Simulation summary

With transition-state theory on optB88-vdW//r²SCAN+rVV10, we obtain for the reaction C6H15OSi* + H* → C6H16OSi at a full inhibitor layer of butyl(dimethylamino)dimethylsilane (bound by SiMe2(nBu)(NMe2) + H* → SiC6H15* + C2H7N; 2.7 per nm²) on amorphous Al2O3 with 7.2 OH per nm² (1.11 nm² cell) (remark: r2SCAN+rVV10 missed its lab check on layers' densities and losses; one patch of a glass that a learned potential made; the slab has a lower form) an activation energy of the forward reaction from the local Arrhenius slope at 250 °C of 0.26 eV, a common logarithm of the forward-reaction rate coefficient in s⁻¹ at 250 °C of 10.4, a log10 of the reverse rate constant in s⁻¹ at 250 °C of 12.1, an E_A (Arrhenius) for volatile product desorption at 250 °C of 1.33 eV and a log10(k_des/s⁻¹) of the gaseous product at 250 °C of 6.5.